Simulation summary

compound	space group	case	theory	result
InB5P6	Cm, no. 8	-	r2SCAN	volume 13.7 Å³/atom
Fe2CuScS4	P4/mmm, no. 123	-	PBE	DOS near EF (about ±0.2 eV) 0.604 states/eV per atom; spin polarization P close to the Fermi level 9.22 %; highest spin moment of any atom 2.019 μ_B
MoW3Ta2N6	P3m1, no. 156	-	PET-OMat-S (machine-learned potential)	bulk modulus K 264 GPa
PdGeO2	R-3m, no. 166	under biaxial strain of -1.2% in the (0001) plane	PBEsol	volume 11.9 Å³/atom
LaInSc2O6	R3	-	PBEsol	enthalpy of formation -2.99 eV atom⁻¹
TiW2ZrSi4	Pmm2, no. 25	under biaxial strain of +0.5% in the (100) plane	LDA	lattice parameter a 2.961 Å; lattice parameter b 7.996 Å; lattice parameter c 5.153 Å; density ρ 8.426 g/cm3; ⟨dNN⟩ 2.579 Å; shortest Zr–X distance (X in the first shell) 2.728 Å
Al2PAs	P3m1, no. 156	uniaxially strained by +2% along [0001]	r²SCAN+D3(BJ)	average ε∞ 7.744
HgCdSeTe	R3m, no. 160	+3% biaxial strain in (0001), no Poisson relaxation	Stillinger-Weber (force field)	elastic strain energy 18.10 meV atom⁻¹; average in-plane stress (tensile positive) 2.993 GPa
tausonite (TiSrO3)	-	under biaxial strain of +2% in the (111) plane	PBE+D2	elastic strain energy 10.85 meV atom⁻¹; average in-plane stress (tensile positive) 7.288 GPa
SnSiO4	Pmn2_1, no. 31	under biaxial strain of +0.75% in the (100) plane	HSE06@PBE	computed Eg (direct) 3.763 eV
CdZn4S3Se2	R3m	-	PET-MAD-S 1.6 (machine-learned potential)	volume 22.0 Å³/atom
Fe2PtNi	Pmmm	-	MACE-MPA-0 (machine-learned potential)	volume 12.9 Å³/atom
LaPb2PS6	C2/m, no. 12	-	PBE	⟨d⟩ from the La site to its 6 NNs 2.837 Å
LuLaO3	P3m1, no. 156	under biaxial strain of -0.75% in the (0001) plane	PBEsol	elastic strain energy 1.506 meV atom⁻¹; average in-plane stress (tensile positive) -2.143 GPa
ZrHfSi2O8	I-4m2, no. 119	-	r2SCAN	average electron effective mass 2.17 m_0
NiHgF3	Pm-3m	spins ferromagnetic	PBEsol	lattice parameter a 4.000 Å; density ρ 8.207 g/cm3; ⟨dNN⟩ 2.166 Å